aqueous cleavage of the Si-O bond of Si(OH)2-O in the ring Si(OH)2O(SiH2O)2 (a cluster model of strained SiO2) by HF with H3O⁺, microsolvated by 3 additional H2O, c(preassociated etchant) = 1 mol/L, associative path | PBE0-D3(BJ)/SMD//B3LYP-D4 (remark: this method missed its lab check) | G(reactant complex) − G(separated reactants) at 25 °C 24.4 kJ mol⁻¹ | G(TS1) − G(separated reactants) for Si–F bond formation with H transfer at 25 °C 65.1 kJ mol⁻¹ | Gibbs free energy of the first intermediate (adduct) relative to the separated reactants at 25 °C 49.7 kJ mol⁻¹ | free energy of the hydrogen-transfer transition state TS2 with respect to the isolated reactants at 25 °C 52.8 kJ mol⁻¹ | Gibbs free energy of the second intermediate (adduct) relative to the separated reactants at 25 °C 47.8 kJ mol⁻¹ | ΔG of the product complex vs. separated reactants (25 °C) -4.3 kJ mol⁻¹
aqueous-phase scission of the molybdenum–oxygen bond in MoO2(OH)-OMoO2OH (a molecular model for MoO3) by H2SO4, 3 additional explicit water molecules, 1 M preassociated etchant, incoming ligand binds to the metal first | ωB97M-V/C-PCM//B3LYP-D4 (remark: this method missed its lab check; includes the metal's uptake of water; the metal may hold too few waters; forms with a further bridge, which can be much lower, were left out) | G(reactant complex) − G(separated reactants) at 25 °C 23.2 kJ mol⁻¹ | Gibbs free energy of the first transition state (Mo-O bond formation) relative to the separated reactants at 25 °C 61.5 kJ mol⁻¹ | Gibbs free energy of the intermediate (bond intact, new non-water ligand on the metal) relative to the separated reactants at 25 °C -30.8 kJ mol⁻¹ | ΔG of the product complex vs. separated reactants (25 °C) 42.1 kJ mol⁻¹
aqueous-phase scission of the indium–phosphorus bond in In(OH)2(H2O)-PH2 (a molecular model for InP) by HCl, 3 additional explicit water molecules, 1 M preassociated etchant, incoming ligand binds to the metal first | ωB97M-V/SMD//B3LYP-D4 (remark: this method missed its lab check; includes the metal's uptake of water; the metal may hold too few waters) | G(reactant complex) − G(separated reactants) at 25 °C -49.5 kJ mol⁻¹ | Gibbs free energy of the first transition state (In-Cl bond formation) relative to the separated reactants at 25 °C -38.8 kJ mol⁻¹ | Gibbs free energy of the first intermediate (bond intact, new non-water ligand on the metal) relative to the separated reactants at 25 °C -74.3 kJ mol⁻¹ | free energy of the hydrogen-transfer transition state TS2 with respect to the isolated reactants at 25 °C 19.7 kJ mol⁻¹ | Gibbs free energy change at 25 °C from the separated reactants to the second intermediate, with the bond intact and a new non-water ligand on the metal center -41.7 kJ mol⁻¹ | TS3 free energy vs. free reactants (In-P bond rupture, 25 °C) -41.1 kJ mol⁻¹
OH⁻-mediated Si–O bond scission in aqueous Si(OH)3-OZr(OH)3 (a molecular model of zirconium silicate), 3 additional explicit H₂O, etchant at 1 mol L⁻¹, associative reaction path | ωB97M-V/C-PCM//B3LYP-D4 (remark: this method missed its lab check; includes the metal's uptake of water; the metal may hold too few waters; forms with a further bridge, which can be much lower, were left out) | G(reactant complex) − G(separated reactants) at 25 °C -109.2 kJ mol⁻¹ | Gibbs free energy of the first transition state (Si-O bond formation) relative to the separated reactants at 25 °C -26.1 kJ mol⁻¹ | Gibbs free energy of the first intermediate (adduct) relative to the separated reactants at 25 °C -30.6 kJ mol⁻¹ | Gibbs free energy of the second intermediate (adduct) relative to the separated reactants at 25 °C -58.8 kJ mol⁻¹ | TS3 free energy vs. free reactants (Si-O bond rupture, 25 °C) -45.4 kJ mol⁻¹ | ΔG of the product complex vs. separated reactants (25 °C) -87.5 kJ mol⁻¹
reaction in water in which HO2⁻ retains its O–O bond while cleaving the Ge–Si bond of a GeH2(SiH3)-SiH3 cluster used to model SiGe, adduct-free direct pathway, 1 M etchant, 3 added explicit waters | r2SCAN-D4/SMD//B3LYP-D4 (remark: this method missed its lab check) | G(reactant complex) − G(separated reactants) at 25 °C 20.7 kJ mol⁻¹ | G(intermediate) − G(separated reactants) at 25 °C (bond broken, new group on the center) 113.6 kJ mol⁻¹ | free energy of the hydrogen-transfer transition state TS2 with respect to the isolated reactants at 25 °C 106.0 kJ mol⁻¹ | ΔG of the product complex vs. separated reactants (25 °C) 26.2 kJ mol⁻¹
the aqueous cleavage of the Si-O bond of Si(OH)3-OGe(OH)3 (a cluster model of SiGe's oxide) by acid hydrolysis with H3O⁺, 3 further explicit waters, etchant at 1 mol/L, associative path | ωB97M-V/SMD//B3LYP-D4 (remark: this method missed its lab check; probably too high, as the hydronium must stay beside the bond) | G(reactant complex) − G(separated reactants) at 25 °C 24.0 kJ mol⁻¹ | G(TS1) − G(separated reactants) for Si–O bond formation with H transfer at 25 °C 77.4 kJ mol⁻¹ | Gibbs free energy of the first intermediate (adduct) relative to the separated reactants at 25 °C 76.2 kJ mol⁻¹ | Gibbs free energy of the second intermediate (adduct) relative to the separated reactants at 25 °C 83.0 kJ mol⁻¹ | ΔG of the product complex vs. separated reactants (25 °C) 40.1 kJ mol⁻¹
the aqueous cleavage of the Zr-O bond of Zr(OH)3-OZr(OH)3 (a cluster model of ZrO2) by acid hydrolysis with H3O⁺, 3 further explicit waters, etchant at 1 mol/L, hydrolysis | r2SCAN-D4/SMD//B3LYP-D4 (remark: this method missed its lab check; includes the metal's uptake of water; the metal may hold too few waters; forms with a further bridge, which can be much lower, were left out) | G(reactant complex) − G(separated reactants) at 25 °C -75.9 kJ mol⁻¹ | ΔG‡ (Zr–O cleavage, 25 °C, vs. separated reactants) -26.0 kJ mol⁻¹ | ΔG of the product complex vs. separated reactants (25 °C) -64.2 kJ mol⁻¹
aqueous-phase scission of the indium–phosphorus bond in InCl2(H2O)-PH2 (a molecular model for InP) by HBr, 3 additional explicit water molecules, 1 M preassociated etchant, incoming ligand binds to the metal first | ωB97M-V/C-PCM//B3LYP-D4 (remark: this method missed its lab check; includes the metal's uptake of water; the metal may hold too few waters) | G(reactant complex) − G(separated reactants) at 25 °C 13.9 kJ mol⁻¹ | Gibbs free energy of the first transition state (In-Br bond formation) relative to the separated reactants at 25 °C 17.9 kJ mol⁻¹ | Gibbs free energy of the first intermediate (bond intact, new non-water ligand on the metal) relative to the separated reactants at 25 °C -14.7 kJ mol⁻¹ | free energy of the hydrogen-transfer transition state TS2 with respect to the isolated reactants at 25 °C 27.9 kJ mol⁻¹ | Gibbs free energy change at 25 °C from the separated reactants to the second intermediate, with the bond intact and a new non-water ligand on the metal center -43.5 kJ mol⁻¹ | TS3 free energy vs. free reactants (In-P bond rupture, 25 °C) -31.0 kJ mol⁻¹
aqueous-phase scission of the gallium–phosphorus bond in GaCl2(H2O)-PH2 (a molecular model for GaP) by HBr, 3 additional explicit water molecules, 1 M preassociated etchant, incoming ligand binds to the metal first | ωB97M-V/SMD//B3LYP-D4 (remark: this method missed its lab check; includes the metal's uptake of water; the metal may hold too few waters) | G(reactant complex) − G(separated reactants) at 25 °C 13.3 kJ mol⁻¹ | ΔG‡ of the first step (H transfer) measured from the separated reactants at 25 °C 43.0 kJ mol⁻¹ | Gibbs energy of the first intermediate relative to the separated reactants (with the bond whole and no new group other than water on the metal, 25 °C) 10.0 kJ/mol | Gibbs energy at 25 °C of the second transition state, where the gallium–bromine bond forms, referenced to infinitely separated reactants 15.5 kJ mol⁻¹ | Gibbs free energy change at 25 °C from the separated reactants to the second intermediate, with the bond intact and a new non-water ligand on the metal center -10.2 kJ mol⁻¹ | ΔG of the product complex vs. separated reactants (25 °C) -28.4 kJ mol⁻¹
the aqueous cleavage of the Si-F bond of SiH3-F by acid hydrolysis with H3O⁺, 3 further explicit waters, etchant at 1 mol/L, associative path | PBE0-D3(BJ)/SMD//B3LYP-D4 (remark: this method missed its lab check; probably too high, as the hydronium must stay beside the bond) | G(reactant complex) − G(separated reactants) at 25 °C 30.3 kJ mol⁻¹ | ΔG(INT) vs. separated reactants (adduct, 25 °C) 46.5 kJ mol⁻¹ | G(TS2) − G(separated reactants) for Si–F bond breaking with H transfer at 25 °C 70.1 kJ mol⁻¹ | ΔG of the product complex vs. separated reactants (25 °C) 51.3 kJ mol⁻¹
aqueous-phase scission of the aluminum–nitrogen bond in Al(OH)2(H2O)-NHAl(OH)2(H2O) (a molecular model for AlN) by NH3, with 3 extra explicit water molecules and 1 M etchant, route where the new group first attaches to the metal | LC-ωPBE-D3(BJ)/SMD//B3LYP-D4 (remark: this method missed its lab check; includes the metal's uptake of water; the metal may hold too few waters; forms with a further bridge, which can be much lower, were left out) | G(reactant complex) − G(separated reactants) at 25 °C -20.8 kJ mol⁻¹ | Gibbs free energy of the first transition state (Al-N bond formation) relative to the separated reactants at 25 °C 22.0 kJ mol⁻¹ | Gibbs free energy of the intermediate (bond intact, new non-water ligand on the metal) relative to the separated reactants at 25 °C -4.6 kJ mol⁻¹ | Gibbs free energy change ΔG on going from the separated reactants to the second TS (Al–N scission) at 25 °C 49.4 kJ mol⁻¹ | ΔG of the product complex vs. separated reactants (25 °C) -31.7 kJ mol⁻¹
aqueous cleavage of the Si-O bond of Si(OSi(OH)3)2F-OSi(OH)3 (a cluster model of SiO2) by F⁻, 3 additional explicit H₂O, etchant at 1 mol L⁻¹, associative reaction path | PBE0-D3(BJ)/SMD//B3LYP-D4 (remark: this method missed its lab check) | G(reactant complex) − G(separated reactants) at 25 °C -24.7 kJ mol⁻¹ | ΔG(INT) vs. separated reactants (adduct, 25 °C) 15.2 kJ mol⁻¹ | Gibbs free energy change ΔG on going from the separated reactants to the second TS (Si–O scission) at 25 °C 56.5 kJ mol⁻¹ | ΔG of the product complex vs. separated reactants (25 °C) 24.4 kJ mol⁻¹
In–O bond breaking mediated by two HF in the In2O3 model compound In(OH)2(H2O)-OIn(OH)2(H2O) in water, 3 additional explicit water molecules, 1 M preassociated etchant, incoming ligand binds to the metal first | ωB97M-V/C-PCM//B3LYP-D4 (remark: this method missed its lab check; includes the metal's uptake of water; the metal may hold too few waters; forms with a further bridge, which can be much lower, were left out) | G(reactant complex) − G(separated reactants) at 25 °C -82.4 kJ mol⁻¹ | G(TS1) − G(separated reactants) for In–F bond formation with H transfer at 25 °C -71.2 kJ mol⁻¹ | Gibbs free energy of the intermediate (bond intact, new non-water ligand on the metal) relative to the separated reactants at 25 °C -127.4 kJ mol⁻¹ | Gibbs free energy change ΔG on going from the separated reactants to the second TS (In–O scission) at 25 °C -81.7 kJ mol⁻¹ | ΔG of the product complex vs. separated reactants (25 °C) -99.0 kJ mol⁻¹
aqueous reaction Si(NHSiH3)2(NH2)-NH2 + HF + H3O⁺ (Si–N cleavage, silicon nitride cluster model), microsolvated by 3 additional H2O, c(preassociated etchant) = 1 mol/L, associative path | LC-ωPBE-D3(BJ)/SMD//B3LYP-D4 (remark: this method missed its lab check) | G(reactant complex) − G(separated reactants) at 25 °C -32.1 kJ mol⁻¹ | G(TS1) − ΣG(isolated reactants) at 25 °C (Si–F bond formation and 2 H transfers) -15.8 kJ mol⁻¹ | Gibbs free energy of the first intermediate (adduct) relative to the separated reactants at 25 °C -58.4 kJ mol⁻¹ | Gibbs free energy of the second intermediate (adduct) relative to the separated reactants at 25 °C -101.9 kJ mol⁻¹ | ΔG of the product complex vs. separated reactants (25 °C) -150.3 kJ mol⁻¹
Si–O scission in SiH3-OH by H3PO4(aq), 3 additional explicit H₂O, etchant at 1 mol L⁻¹, associative reaction path | ωB97M-V/SMD//B3LYP-D4 (remark: this method missed its lab check) | G(reactant complex) − G(separated reactants) at 25 °C 14.7 kJ mol⁻¹ | G(TS1) − ΣG(isolated reactants) at 25 °C (Si–O bond formation and 2 H transfers) 60.1 kJ mol⁻¹ | ΔG(INT) vs. separated reactants (adduct, 25 °C) 27.2 kJ mol⁻¹ | ΔG of the product complex vs. separated reactants (25 °C) 9.0 kJ mol⁻¹
Si–Ge bond cleavage in SiH(GeH3)(SiH3)-GeH3 (a cluster model of SiGe) by OH⁻ in aqueous solution, adduct-free direct pathway, 1 M etchant, 3 added explicit waters | ωB97M-V/C-PCM//B3LYP-D4 (remark: this method missed its lab check) | G(reactant complex) − G(separated reactants) at 25 °C 38.0 kJ mol⁻¹ | Gibbs free energy ΔG of transition state 1 (where Si–O forms, Si–Ge breaks and H is transferred) relative to the reactants at infinite separation at 25 °C 64.5 kJ mol⁻¹ | G(intermediate) − G(separated reactants) at 25 °C (bond broken, new group on the center) 16.8 kJ mol⁻¹ | free energy of the hydrogen-transfer transition state TS2 with respect to the isolated reactants at 25 °C 23.3 kJ mol⁻¹ | ΔG of the product complex vs. separated reactants (25 °C) -44.3 kJ mol⁻¹
cleavage of the Ge–Ge bond in Ge(GeH3)(OH)2-GeH3 (Ge cluster model) by HF in aqueous solution, 3 additional explicit H₂O, etchant at 1 mol L⁻¹, associative reaction path | PBE0-D3(BJ)/SMD//B3LYP-D4 (remark: this method missed its lab check) | G(reactant complex) − G(separated reactants) at 25 °C 7.4 kJ mol⁻¹ | Gibbs free energy of the first intermediate (adduct) relative to the separated reactants at 25 °C 56.4 kJ mol⁻¹ | ΔG‡ of TS2 (Ge–Ge scission, 25 °C) measured from the separated reactants 127.1 kJ mol⁻¹ | relative free energy of the bond-cleaved second intermediate bearing a new group on its center (25 °C, sum of isolated reactants set to zero) 121.0 kJ mol⁻¹ | TS3 Gibbs energy vs. free reactants (2 H transfers, 25 °C) 124.1 kJ mol⁻¹ | ΔG of the product complex vs. separated reactants (25 °C) 9.8 kJ mol⁻¹
the aqueous cleavage of the Si-N bond of Si(CH3)(OH)2-NHSiH3 (a cluster model of SiCN) by OH⁻, 3 further explicit waters, etchant at 1 mol/L, associative path | r2SCAN-D4/SMD//B3LYP-D4 (remark: this method missed its lab check) | G(reactant complex) − G(separated reactants) at 25 °C 0.3 kJ mol⁻¹ | Gibbs free energy of the first transition state (Si-O bond formation) relative to the separated reactants at 25 °C 50.8 kJ mol⁻¹ | ΔG(INT) vs. separated reactants (adduct, 25 °C) 38.3 kJ mol⁻¹ | G(TS2) − G(separated reactants) for Si–N bond breaking with H transfer at 25 °C 57.0 kJ mol⁻¹ | ΔG of the product complex vs. separated reactants (25 °C) -39.4 kJ mol⁻¹
Ge–H bond scission by HF2⁻(aq) in the GeH(GeH3)2-H cluster model of germanium, adduct-free direct pathway, 1 M etchant, 6 added explicit waters | r2SCAN-D4/SMD//B3LYP-D4 (remark: this method missed its lab check) | G(reactant complex) − G(separated reactants) at 25 °C 31.7 kJ mol⁻¹ | relative Gibbs free energy of the TS for Ge–F formation, Ge–H cleavage and H transfer at 25 °C (separated reactants = 0) 126.4 kJ mol⁻¹ | ΔG of the product complex vs. separated reactants (25 °C) 27.0 kJ mol⁻¹
F⁻-induced Ge–Si bond scission in the SiGe model cluster Ge(SiH3)(OH)2-SiH3 in water, no further explicit waters, etchant at 1 mol/L, associative path | PBE0-D3(BJ)/SMD//B3LYP-D4 (remark: this method missed its lab check; with so few waters the separated reactants lie too high, so the etchant seems too reactive) | G(reactant complex) − G(separated reactants) at 25 °C -27.2 kJ mol⁻¹ | Gibbs free energy of the first transition state (Ge-F bond formation) relative to the separated reactants at 25 °C -12.1 kJ mol⁻¹ | Gibbs free energy of the first intermediate (adduct) relative to the separated reactants at 25 °C -26.3 kJ mol⁻¹ | Gibbs free energy change ΔG on going from the separated reactants to the second TS (Ge–Si scission) at 25 °C 44.0 kJ mol⁻¹ | relative free energy of the bond-cleaved second intermediate bearing a new group on its center (25 °C, sum of isolated reactants set to zero) 38.5 kJ mol⁻¹ | relative Gibbs energy of the third transition state (hydrogen transfer, 25 °C, separated reactants = 0) 46.5 kJ mol⁻¹
aqueous cleavage of the Si-H bond of Si(SiH3)(PH2)(OH)-H (a cluster model of silicon with phosphorus) by HF, 3 additional explicit H₂O, etchant at 1 mol L⁻¹, associative reaction path | ωB97M-V/C-PCM//B3LYP-D4 (remark: this method missed its lab check) | G(reactant complex) − G(separated reactants) at 25 °C 24.3 kJ mol⁻¹ | ΔG(INT) vs. separated reactants (adduct, 25 °C) 61.6 kJ mol⁻¹ | free energy of the second transition state (Si–H bond breaking and hydrogen transfer) with respect to the isolated reactants at 25 °C 69.6 kJ mol⁻¹ | ΔG of the product complex vs. separated reactants (25 °C) -80.7 kJ mol⁻¹
aqueous cleavage of the Sn-O bond of Sn(OH)3-OSn(OH)2CH3 (a cluster model of a tin-oxo resist) by HF2⁻, with 3 extra explicit water molecules and 1 M etchant, route where the new group first attaches to the metal | ωB97M-V/C-PCM//B3LYP-D4 (remark: this method missed its lab check; includes the metal's uptake of water; the metal may hold too few waters; forms with a further bridge, which can be much lower, were left out) | G(reactant complex) − G(separated reactants) at 25 °C -22.9 kJ mol⁻¹ | G(TS1) − G(separated reactants) for Sn–F bond formation with H transfer at 25 °C -3.0 kJ mol⁻¹ | Gibbs free energy of the intermediate (bond intact, new non-water ligand on the metal) relative to the separated reactants at 25 °C -73.8 kJ mol⁻¹ | Gibbs free energy change ΔG on going from the separated reactants to the second TS (Sn–O scission) at 25 °C -32.5 kJ mol⁻¹ | ΔG of the product complex vs. separated reactants (25 °C) -92.9 kJ mol⁻¹
the aqueous oxidation of the Si-H bond of Si(GeH3)(OH)2-H (a cluster model of SiGe) by HO2⁻, 3 further explicit waters, etchant at 1 mol/L, multistep oxidation | ωB97M-V/SMD//B3LYP-D4 (remark: this method missed its lab check) | G(reactant complex) − G(separated reactants) at 25 °C -12.7 kJ mol⁻¹ | Gibbs free energy of the first transition state (Si-O bond formation) relative to the separated reactants at 25 °C 17.3 kJ mol⁻¹ | ΔG(INT) vs. separated reactants (adduct, 25 °C) -4.0 kJ mol⁻¹ | relative free energy ΔG of transition state 2 (H–O formation with rupture of Si–H and O–O) at 25 °C with the separated reactants taken as zero 48.9 kJ mol⁻¹ | ΔG of the product complex vs. separated reactants (25 °C) -459.3 kJ mol⁻¹
cleavage by aqueous OH⁻ of the P–O bond in the PSG cluster model PO(OH)2-OSi(OH)3, adduct-free direct pathway, 1 M etchant, 3 added explicit waters | LC-ωPBE-D3(BJ)/SMD//B3LYP-D4 (remark: this method missed its lab check) | G(reactant complex) − G(separated reactants) at 25 °C -89.6 kJ mol⁻¹ | Gibbs energy of the transition state relative to the separated reactants (P-O forms, P-O breaks and H transfer, 25 °C) 48.8 kJ/mol | ΔG of the product complex vs. separated reactants (25 °C) -85.8 kJ mol⁻¹